First-principles data

Task: estimate the r2SCAN+rVV10 result for the reaction Si-H + H2 → Si-H + H2 of one molecule with one Si-H bond in amorphous silicon nitride with excess silicon and 13 at.% incorporated H (SiN:H, simulated as Si52N56H16) (at one 1.48 Å bond picked as typical, with the attacked Si bonded to 1 H and 3 N, and the leaving H to 1 Si, in the product) (remark: the glass is a bond-switching model).
Answer: distance of the molecule's attacking hydrogen atom from the attacked silicon atom 1.48 angstrom